Simulation summary

kesterite SnZnCu2Se4, Zn_Sn defect, optimal growth conditions for forming the defect by r²SCAN with HSE06 band edges (remark: further charges may be stable) -> formation energy (charge -1, Fermi level at VBM) 1.86 eV, formation energy (charge -2, Fermi level at VBM) 2.05 eV
(111) AuBaSeF surface (Cmme, orthorhombic), top layer half a plane of Au, then Se, from the bulk band edges by HSE06 hybrid DFT -> ionization energy 5.47 eV
tetragonal YOF (P4/nmm), (100) surface, ending in YOF over YOF by r2SCAN meta-GGA -> offset of the empty surface band minimum below the bulk CBM 0.88 eV, direction-averaged surface stress (tensile positive) 0.2 N/m
Tl2TeO3 (P21/c), F on O's site, site 4e at 0.11 0.7 0.34, in the growth that favours it most by r²SCAN+rVV10 with HSE06 band edges -> formation energy (charge +1, Fermi level at VBM) -1.27 eV, formation energy (charge -1, Fermi level at VBM) 3.18 eV
InSbO4 (P2_1/c, monoclinic), Si_Sb defect by r²SCAN with HSE06 band edges (remark: further charges may be stable) -> acceptor ionization energy (−/0) 1.32 eV, (−/0) thermodynamic transition level below the conduction band edge 1.41 eV
NaYRuH6 (F-43m), Mg on Na's site by DD-RSH-CAM -> (0/+) thermodynamic transition level above the valence band edge 5.01 eV, donor ionization energy (0/+) 0.07 eV
(10-11) CdI2-type CoBr2 surface, top layer half a plane of Co, then Br, from the bulk band edges by r²SCAN+U+rVV10 -> CBM depth below vacuum 4.87 eV
Sr6YAlB6O18 (R-3, rhombohedral), neutral V_Sr defect, Sr-rich chemical potentials by r2SCAN meta-GGA -> defect formation enthalpy ΔHf 10.37 eV
rutile GeO2 (P42/mnm), F on O's site next to a vacancy of Ge by HSE06 hybrid DFT (remark: F_O–v_Ge(+2) can rearrange into a lower defect; the host may rearrange around F_O–v_Ge(+2); a lower state of F_O–v_Ge(+2) may be missing; F_O–v_Ge can rearrange into a lower defect; v_Ge(0) can rearrange into a lower defect; the host may rearrange around v_Ge(0); v_Ge can rearrange into a lower defect) -> binding energy Eb (isolated defects minus complex) for F_O⁺ + V_Ge⁰ + h⁺ -> (F_O–V_Ge)²⁺ 1.85 eV
(021) Zr2HfN surface (Cmc2_1, orthorhombic), top layer Zr, then Zr and Zr by r2SCAN meta-GGA -> workfunction 3.22 eV
Ir0.746Pt0.254 (Fm-3m, cubic), random solid solution by r2SCAN meta-GGA -> enthalpy of mixing 48.6 meV/atom, alloy interaction parameter 0.257 eV per shared site, density 22.14 g cm⁻³, excess volume relative to Vegard's law 0.0 %
MgBaO2 (P4/nmm, tetragonal), V_Mg defect by r²SCAN with HSE06 band edges -> no. of unpaired electrons for defect charge +1 1, no. of unpaired electrons for defect charge 0 0.00, no. of unpaired electrons for defect charge -1 1, no. of unpaired electrons for defect charge -2 0.00
(001) Zr8O3N surface (C2/m, monoclinic), top layer half a plane of O, then 2 Zr by r2SCAN meta-GGA -> workfunction 3.80 eV
(001) KSb2Se4 surface (P-1, triclinic), top layer Sb, then Se, from the bulk band edges by r²SCAN+rVV10 -> ionization energy 4.74 eV
LiInMo3O8 (P3m1), Mo on In's site by r²SCAN with HSE06 band edges (remark: further charges may be stable) -> PL FWHM (300 K, electron capture, initial charge +1) 0.36 eV
ZnSe, Cl interstitial migration, zinc-blende, q = +1 by RPA+ on HSE06's orbitals (remark: this method missed its lab check) -> migration energy barrier for 3D percolation 0.64 eV
2H-MoS2, P_S-V_Mo by HSE06 hybrid DFT (remark: P_S–v_Mo(0) can rearrange into a lower defect; P_S–v_Mo can rearrange into a lower defect; shallow levels aren't counted) -> q_max (most positive stable charge) 0 e
Ga2SiS (I-42d, tetragonal), S_i defect, optimal growth conditions for forming the defect by r²SCAN with HSE06 band edges (remark: further charges may be stable) -> E_form (EF at midgap) 2.43 eV
Li2HPO3·H2O (P2_1/c, monoclinic), Ca_Li defect, Wyckoff position 4e at (0.19, 0.68, 0.61), chemical potentials fixed by the host's decomposition products by r²SCAN+rVV10 with HSE06 band edges -> E_form (EF at midgap) 1.80 eV
(10-2) MnCaF5 surface (C2/c, monoclinic), top layer F, then CaMnF3, from the bulk band edges by HSE06 hybrid DFT -> ionization energy 7.83 eV
V2Te (P4/nmm, tetragonal), neutral Vac_Te defect, Te-rich chemical potentials by r²SCAN+rVV10 -> unrelaxed defect formation energy 1.40 eV, change in total magnetic moment 0.2 μ_B
BaP8 (P-1, triclinic), Se_P defect, site multiplicity 2, Wyckoff letter i, coordinates 0.1, 0.38, 0.67 by HSE06 hybrid DFT (remark: further charges may be stable) -> (−/+) thermodynamic transition level above the valence band edge 0.98 eV, (−/+) thermodynamic transition level below the conduction band edge 0.46 eV
Sr7GeN6 (Pbcn, orthorhombic), Sm_Sr defect, position 8d, fractional coordinates 0.2, 0.39, 0.12, host decomposition products as chemical reservoirs by r²SCAN with HSE06 band edges -> E_form (EF at midgap) 0.10 eV
(001) Rh4ScCa2As3 surface (P-4m2, tetragonal), top layer half a plane of Rh, then Ca by r2SCAN meta-GGA -> workfunction 3.26 eV